Computed values

r2SCAN+rVV10 run on amorphous organosilicate dielectric (SiCOH) with a CH2 bridge fraction of 0.25 (model composition Si32C16O48H32), reaction Si-C + NH3 → Si-NH2 + H-C of one molecule with one Si-C bond, transition state of attack on Si bonded to 1 O and 3 C, at one 1.88 Å bond chosen for a low-energy TS, the leaving C linked to 2 H and 2 Si with angles of 103°, 112° and 120° to that bond (remark: the glass is a bond-switching model) finished: imag. freq. (rest of host fixed) = 340 cm^-1, d(Si–C) between the attacked and leaving atoms = 2.71 Å, distance from the molecule-derived N to the attacked Si site = 1.85 Å, distance of the transferred hydrogen atom from the molecule's nitrogen atom = 1.07 Å, distance between the leaving C and the transferred H = 1.86 Å
r2SCAN+rVV10 run on organosilicate glass (SiCOH) with two methyl groups to three Si (modelled as Si27C18O45H54), reaction Si-O + H2 → Si-H + H-O of one molecule with one Si-O bond, at one 1.64 Å bond picked as typical, with the attacked Si bonded to 3 O and 1 C, and the leaving O to 2 Si at an angle of 134° to the bond, at the transition state (remark: the glass is a bond-switching model) finished: imag. freq. (rest of host fixed) = 437 cm^-1, d(Si–O) between the attacked and leaving atoms = 1.92 Å, Si···H separation of the attacked centre and the guest molecule's attacking atom = 1.65 Å, H···H distance (attacking atom of the molecule to transferred atom) = 1.25 Å, distance between the leaving O and the transferred H = 1.07 Å
r2SCAN+rVV10 run on a-SiCN:H with 39 at.% H (modeled as Si36N22C28H54), reaction Si-CH3 + H2O → Si-OH + CH4 of one molecule with one Si-CH3 bond, at one 1.87 Å bond picked as typical, with the attacked Si bonded to 1 H and 3 C, and the leaving C to 3 H and 1 Si at angles of 105°, 113° and 114° to the bond, at the transition state (remark: the glass is a bond-switching model) finished: imag. freq. (rest of host fixed) = 1144 cm^-1, d(Si–C) between the attacked and leaving atoms = 2.20 Å, distance from the molecule-derived O to the attacked Si site = 1.98 Å, distance of the transferred hydrogen atom from the molecule's oxygen atom = 1.19 Å, distance between the leaving C and the transferred H = 1.39 Å
r2SCAN+rVV10 run on amorphous SiOCN with 11% H (modelled as Si40O40N18C10H14), reaction Si-N + H2 → Si-H + H-N of one molecule with one Si-N bond, at one 1.73 Å bond picked for a low transition state, with the attacked Si bonded to 2 O, 1 N and 1 C, and the leaving N to 3 Si at angles of 107° and 135° to the bond, at the transition state (remark: the glass is a bond-switching model; the highest of 2 saddles; the attacked bond doesn't fully break) finished: imag. freq. (rest of host fixed) = 162 cm^-1, d(Si–N) between the attacked and leaving atoms = 1.88 Å, Si···H separation of the attacked centre and the guest molecule's attacking atom = 1.85 Å, H···H distance (attacking atom of the molecule to transferred atom) = 1.78 Å, distance between the leaving N and the transferred H = 1.03 Å
r2SCAN+rVV10 run on hydrogenated amorphous silicon carbide (SiC:H) with 42% H (modelled as Si40C44H60), reaction Si-C + H2 → Si-H + H-C of one molecule with one Si-C bond, at one 1.97 Å bond picked for a low transition state, with the attacked Si bonded to 3 C and 1 Si, and the leaving C to 2 H and 2 Si at angles of 103°, 110° and 130° to the bond, at the transition state (remark: the glass is a bond-switching model; other bonds change too) finished: imag. freq. (rest of host fixed) = 1233 cm^-1, d(Si–C) between the attacked and leaving atoms = 2.32 Å, Si···H separation of the attacked centre and the guest molecule's attacking atom = 1.70 Å, H···H distance (attacking atom of the molecule to transferred atom) = 0.95 Å, distance between the leaving C and the transferred H = 1.58 Å
r2SCAN+rVV10 run on hydrogenated amorphous silicon nitride (a-SiN:H, 20 at.% H, Si44N62H26 supercell), reaction Si-H + H2O → Si-OH + H2 of one molecule with one Si-H bond, at one 1.48 Å bond picked as typical, with the attacked Si bonded to H at 1.48, N at 1.73, N at 1.74 and N at 1.81 Å, and the leaving H to 1 Si, at the transition state (remark: the glass is a bond-switching model) finished: imag. freq. (rest of host fixed) = 377 cm^-1, d(Si–H) between the attacked and leaving atoms = 1.64 Å, distance from the molecule-derived O to the attacked Si site = 1.93 Å, distance of the transferred hydrogen atom from the molecule's oxygen atom = 1.05 Å, H–H distance between the leaving and transferred atoms = 1.27 Å
r2SCAN+rVV10 run on ZrSiO4 in non-crystalline form, reaction Si-O + H2O → Si-OH + H-O of one molecule with one Si-O bond, at one 1.64 Å bond picked for a low transition state, with the attacked Si bonded to 4 O, and the leaving O to 1 Si and 2 Zr at angles of 100° and 137° to the bond, at the transition state (remark: a learned potential made the glass; other bonds change too; the highest of 2 saddles; the attacked bond doesn't fully break) finished: imag. freq. (rest of host fixed) = 602 cm^-1, d(Si–O) between the attacked and leaving atoms = 1.66 Å, distance from the molecule-derived O to the attacked Si site = 2.88 Å, distance of the transferred hydrogen atom from the molecule's oxygen atom = 1.40 Å, distance between the leaving O and the transferred H = 1.13 Å
r2SCAN+rVV10 run on densified SiO2 glass, reaction Si-O + H2O → Si-OH + H-O of one molecule with one Si-O bond, one 1.63 Å bond taken as typical, in a 131° Si–O–Si linkage with 4 O on the attacked Si and 2 Si on the leaving-group O, on reaching the transition state (remark: the glass is a bond-switching model; the attacked bond doesn't fully break) finished: imag. freq. (rest of host fixed) = 956 cm^-1, d(Si–O) between the attacked and leaving atoms = 1.89 Å, distance from the molecule-derived O to the attacked Si site = 1.81 Å, distance of the transferred hydrogen atom from the molecule's oxygen atom = 1.26 Å, distance between the leaving O and the transferred H = 1.18 Å
r2SCAN+rVV10 run on a-SiCN:H with 21 at.% H (modeled as Si46N32C26H28), reaction Si-C + NH3 → Si-NH2 + H-C of one molecule with one Si-C bond, at one 1.91 Å bond picked for a low product, with the attacked Si bonded to 2 N and 2 C, and the leaving C to 1 H and 3 Si at angles of 84°, 114° and 122° to the bond, at the transition state (remark: the glass is a bond-switching model) finished: imag. freq. (rest of host fixed) = 202 cm^-1, d(Si–C) between the attacked and leaving atoms = 2.59 Å, distance from the molecule-derived N to the attacked Si site = 1.92 Å, distance of the transferred hydrogen atom from the molecule's nitrogen atom = 1.02 Å, distance between the leaving C and the transferred H = 1.99 Å
r2SCAN+rVV10 run on hydrogenated amorphous silicon, with 10% H (modelled as H12Si108), reaction Si-H + HF → Si-F + H2 of one molecule with one Si-H bond, at one 1.49 Å bond picked as typical, with the attacked Si bonded to 2 H and 2 Si, and the leaving H to 1 Si, at the transition state (remark: a learned potential made the glass) finished: imag. freq. (rest of host fixed) = 843 cm^-1, d(Si–H) between the attacked and leaving atoms = 1.67 Å, distance from the molecule-derived F to the attacked Si site = 2.11 Å, distance of the transferred hydrogen atom from the molecule's fluorine atom = 1.22 Å, H–H distance between the leaving and transferred atoms = 0.97 Å
r2SCAN+rVV10 run on amorphous Hf2Si2O5N2, reaction Si-N + H2O → Si-OH + H-N of one molecule with one Si-N bond, at one 1.69 Å bond picked as typical, with the attacked Si bonded to 2 O and 2 N, and the leaving N to 3 Si at angles of 120° and 151° to the bond, at the transition state (remark: a learned potential made the glass; other bonds change too; the attacked bond doesn't fully break) finished: imag. freq. (rest of host fixed) = 885 cm^-1, d(Si–N) between the attacked and leaving atoms = 1.78 Å, distance from the molecule-derived O to the attacked Si site = 1.88 Å, distance of the transferred hydrogen atom from the molecule's oxygen atom = 1.35 Å, distance between the leaving N and the transferred H = 1.19 Å
r2SCAN+rVV10 run on amorphous Si3N4, reaction Si-N + H2 → Si-H + H-N of one molecule with one Si-N bond, at one 1.79 Å bond picked for a low transition state, with the attacked Si bonded to 4 N, and the leaving N to 3 Si at angles of 108° and 123° to the bond, at the transition state (remark: a learned potential made the glass; other bonds change too) finished: imag. freq. (rest of host fixed) = 1155 cm^-1, d(Si–N) between the attacked and leaving atoms = 2.00 Å, Si···H separation of the attacked centre and the guest molecule's attacking atom = 1.64 Å, H···H distance (attacking atom of the molecule to transferred atom) = 0.97 Å, distance between the leaving N and the transferred H = 1.40 Å
r2SCAN+rVV10 run on Al2O3 in non-crystalline form, reaction Al-O + H2 → Al-H + H-O of one molecule with one Al-O bond, at one 1.83 Å bond picked for a low transition state and for a low product, with the attacked Al bonded to 5 O, and the leaving O to 3 Al at angles of 118° and 148° to the bond, at the transition state (remark: a learned potential made the glass; other bonds change too) finished: imag. freq. (rest of host fixed) = 326 cm^-1, d(Al–O) between the attacked and leaving atoms = 3.03 Å, Al···H separation of the attacked centre and the guest molecule's attacking atom = 1.73 Å, H···H distance (attacking atom of the molecule to transferred atom) = 0.94 Å, distance between the leaving O and the transferred H = 1.30 Å
r2SCAN+rVV10 run on methylated silica glass (SiCOH) with equal numbers of methyl groups and Si atoms (simulation cell Si22C22O33H66), reaction Si-CH3 + H2O → Si-OH + CH4 of one molecule with one Si-CH3 bond, transition state for one representative 1.84 Å Si–C bond, attacked Si coordinated by 3 O and 1 C, leaving C by 3 H and 1 Si at 109°, 112° and 112° to that bond (remark: the glass is a bond-switching model) finished: imag. freq. (rest of host fixed) = 1109 cm^-1, d(Si–C) between the attacked and leaving atoms = 2.19 Å, distance from the molecule-derived O to the attacked Si site = 1.83 Å, distance of the transferred hydrogen atom from the molecule's oxygen atom = 1.25 Å, distance between the leaving C and the transferred H = 1.33 Å
r2SCAN+rVV10 run on FSG (SiOF) with 7 at.% F (modeled as Si36F8O68), reaction Si-F + HBr → Si-Br + HF of one molecule with one Si-F bond, at one 1.58 Å bond picked for a low product, with the attacked Si bonded to 1 F and 3 O, and the leaving F to 1 Si, at the transition state (remark: the glass is a bond-switching model) finished: imag. freq. (rest of host fixed) = 437 cm^-1, d(Si–F) between the attacked and leaving atoms = 1.81 Å, distance from the molecule-derived Br to the attacked Si site = 2.60 Å, distance of the transferred hydrogen atom from the molecule's bromine atom = 1.60 Å, distance between the leaving F and the transferred H = 1.25 Å
r2SCAN+rVV10 run on Al3O3N in non-crystalline form, reaction Al-N + H2O → Al-OH + H-N of one molecule with one Al-N bond, at one 1.82 Å bond picked as typical, with the attacked Al bonded to 2 O and 2 N, and the leaving N to 4 Al at angles of 106°, 115° and 127° to the bond, at the transition state (remark: a learned potential made the glass; other bonds change too; the attacked bond doesn't fully break) finished: imag. freq. (rest of host fixed) = 885 cm^-1, d(Al–N) between the attacked and leaving atoms = 1.86 Å, distance from the molecule-derived O to the attacked Al site = 2.47 Å, distance of the transferred hydrogen atom from the molecule's oxygen atom = 1.17 Å, distance between the leaving N and the transferred H = 1.33 Å
r2SCAN+rVV10 run on carbon-doped oxide (SiCOH) with one CH3 for every three Si (amorphous Si30C10O55H30 model), reaction Si-O + HCl → Si-Cl + H-O of one molecule with one Si-O bond, one 1.62 Å bond taken as typical, in a 132° Si–O–Si linkage with 4 O on the attacked Si and 2 Si on the leaving-group O, on reaching the transition state (remark: the glass is a bond-switching model; the highest of 2 saddles) finished: imag. freq. (rest of host fixed) = 192 cm^-1, d(Si–O) between the attacked and leaving atoms = 2.00 Å, distance from the molecule-derived Cl to the attacked Si site = 2.23 Å, distance of the transferred hydrogen atom from the molecule's chlorine atom = 2.64 Å, distance between the leaving O and the transferred H = 0.97 Å
r2SCAN+rVV10 run on phosphosilicate glass (PSG) with P:Si = 1:8 (Si32P4O74 model), reaction P=O + H2O → P(OH)-OH of one molecule with one P=O bond, at one 1.45 Å bond picked for a low transition state, with the attacked P bonded to 4 O, and the double bond's O to 1 P, at the transition state (remark: the glass is a bond-switching model) finished: imag. freq. (rest of host fixed) = 1110 cm^-1, distance from the attacked P to the double bond's O = 1.54 Å, distance from the molecule-derived O to the attacked P site = 2.01 Å, distance of the transferred hydrogen atom from the molecule's oxygen atom = 1.25 Å, distance from the double bond's O to the transferred H = 1.20 Å
r2SCAN+rVV10 run on Si2N2O in non-crystalline form, reaction Si-N + H2 → Si-H + H-N of one molecule with one Si-N bond, at one 1.69 Å bond picked as typical, with the attacked Si bonded to 1 O and 3 N, and the leaving N to 3 Si at angles of 90° and 156° to the bond, at the transition state (remark: a learned potential made the glass; the attacked bond doesn't fully break) finished: imag. freq. (rest of host fixed) = 941 cm^-1, d(Si–N) between the attacked and leaving atoms = 1.83 Å, Si···H separation of the attacked centre and the guest molecule's attacking atom = 1.70 Å, H···H distance (attacking atom of the molecule to transferred atom) = 1.16 Å, distance between the leaving N and the transferred H = 1.19 Å
r2SCAN+rVV10 run on borosilicate glass with four B to 15 Si (modelled as Si30B8O72), reaction B-O + NH3 → B-NH2 + H-O of one molecule with one B-O bond, at one 1.36 Å bond picked as typical, with the attacked B bonded to 3 O, and the leaving O to 1 B and 1 Si at an angle of 143° to the bond, at the transition state (remark: the glass is a bond-switching model) finished: imag. freq. (rest of host fixed) = 971 cm^-1, d(B–O) between the attacked and leaving atoms = 1.85 Å, distance from the molecule-derived N to the attacked B site = 1.52 Å, distance of the transferred hydrogen atom from the molecule's nitrogen atom = 1.37 Å, distance between the leaving O and the transferred H = 1.15 Å
r2SCAN+rVV10 run on B/P co-doped amorphous silica (3 B and 2 P per 14 Si, Si28B6P4O75 supercell), reaction B-O + H2O → B-OH + H-O of one molecule with one B-O bond, at the saddle point for cleavage of one representative 1.37 Å bond between the attacked B, bound to 3 O, and the leaving O, bridging 1 B and 1 Si at 138° (remark: the glass is a bond-switching model) finished: imag. freq. (rest of host fixed) = 1075 cm^-1, d(B–O) between the attacked and leaving atoms = 1.62 Å, distance from the molecule-derived O to the attacked B site = 1.56 Å, distance of the transferred hydrogen atom from the molecule's oxygen atom = 1.29 Å, distance between the leaving O and the transferred H = 1.16 Å
r2SCAN+rVV10 run on amorphous SiO2 with one OH group to six Si (modelled as Si36O75H6), reaction Si-O + HF → Si-F + H-O of one molecule with one Si-O bond, at one 1.64 Å bond picked for a low transition state, with the attacked Si bonded to 4 O, and the leaving O to 2 Si at an angle of 120° to the bond, at the transition state (remark: the glass is a bond-switching model) finished: imag. freq. (rest of host fixed) = 323 cm^-1, d(Si–O) between the attacked and leaving atoms = 1.80 Å, distance from the molecule-derived F to the attacked Si site = 2.10 Å, distance of the transferred hydrogen atom from the molecule's fluorine atom = 1.28 Å, distance between the leaving O and the transferred H = 1.11 Å
r2SCAN+rVV10 run on amorphous silicon oxycarbide with 9% C and no H (modelled as Si42C10O64), reaction Si-C + H2 → Si-H + H-C of one molecule with one Si-C bond, at one 2.05 Å bond picked for a low transition state, with the attacked Si bonded to 2 O and 2 C, and the leaving C to 4 Si at angles of 100°, 101° and 113° to the bond, at the transition state (remark: the glass is a bond-switching model; other bonds change too) finished: imag. freq. (rest of host fixed) = 804 cm^-1, d(Si–C) between the attacked and leaving atoms = 2.80 Å, Si···H separation of the attacked centre and the guest molecule's attacking atom = 1.72 Å, H···H distance (attacking atom of the molecule to transferred atom) = 0.88 Å, distance between the leaving C and the transferred H = 1.73 Å
r2SCAN+rVV10 run on amorphous SiBCN network in which 8% of the atoms are hydrogen (simulation cell Si28B24N54C8H10), reaction Si-N + H2O → Si-OH + H-N of one molecule with one Si-N bond, at the barrier top, for one 1.84 Å bond chosen for a low TS, joining the attacked Si (4 N neighbours) and the leaving N (3 Si neighbours, at 108° and 129° to the bond) (remark: the glass is a bond-switching model) finished: imag. freq. (rest of host fixed) = 261 cm^-1, d(Si–N) between the attacked and leaving atoms = 2.40 Å, distance from the molecule-derived O to the attacked Si site = 1.88 Å, distance of the transferred hydrogen atom from the molecule's oxygen atom = 1.03 Å, distance between the leaving N and the transferred H = 1.62 Å
r2SCAN+rVV10 run on SiOₓ (amorphous, x = 1.75, cell formula Si40O70), reaction Si-O + HF → Si-F + H-O of one molecule with one Si-O bond, one 1.62 Å bond taken as typical, in a 135° Si–O–Si linkage with 4 O on the attacked Si and 2 Si on the leaving-group O, on reaching the transition state (remark: the glass is a bond-switching model; the attacked bond doesn't fully break; a higher saddle may lie on the way) finished: imag. freq. (rest of host fixed) = 240 cm^-1, d(Si–O) between the attacked and leaving atoms = 1.78 Å, distance from the molecule-derived F to the attacked Si site = 1.96 Å, distance of the transferred hydrogen atom from the molecule's fluorine atom = 1.40 Å, distance between the leaving O and the transferred H = 1.06 Å
r2SCAN+rVV10 run on hydrogenated a-C containing 36 atom % H (C96H54 supercell), reaction C=C + HF → C(F)-CH of one molecule with one C=C bond, at one 1.35 Å bond picked for a low transition state, with the attacked C bonded to 3 C, and the double bond's other C to 3 C at angles of 109° and 115° to the bond, at the transition state (remark: the glass is a bond-switching model) finished: imag. freq. (rest of host fixed) = 122 cm^-1, distance from the attacked C to the double bond's other C = 1.48 Å, distance from the molecule-derived F to the attacked C site = 2.47 Å, distance of the transferred hydrogen atom from the molecule's fluorine atom = 1.94 Å, distance from the double bond's other C to the transferred H = 1.11 Å
r2SCAN+rVV10 run on hydrogenated silicon-rich silicon nitride (SRN, a-SiN:H, H atomic fraction 13%) represented by Si52N56H16, reaction Si-Si + H2O → Si-OH + H-Si of one molecule with one Si-Si bond, at one 2.34 Å bond picked as typical, with the attacked Si bonded to 3 N and 1 Si, and the leaving Si to 2 N and 2 Si at angles of 98°, 118° and 121° to the bond, at the transition state (remark: the glass is a bond-switching model; leaves out any barrier to the bond's final parting) finished: imag. freq. (rest of host fixed) = 1041 cm^-1, internuclear distance r(Si–Si), attacked atom to leaving atom = 2.35 Å, distance from the molecule-derived O to the attacked Si site = 1.90 Å, distance of the transferred hydrogen atom from the molecule's oxygen atom = 1.26 Å, distance between the leaving Si and the transferred H = 1.89 Å